Computed values

| crystal | space group | system | functional | remark | result |
|---|---|---|---|---|---|
| Ra2SrSe3 | #164 | K_Ra | r2SCAN+rVV10 with HSE06 band edges | further charges may be stable | free-to-bound emission linewidth at room temperature (electron capture in charge state 0) 0.37 eV |
| Ba4Zn3Al(001) surface | #25 | terminated by Ba over Zn and Al | DFT-r2SCAN | - | work function 1.92 eV |
| BaGa(BO3)F2 | #176 | O_F | r2SCAN with HSE06 band edges | - | free-to-bound emission linewidth at room temperature (electron capture in charge state 0) 0.77 eV |
| Pd2MnSn(111) surface | #225 | terminated by half a plane of Mn over Pd | DFT-r2SCAN | - | local magnetic moment of the topmost Mn atoms 4.27 Bohr magnetons |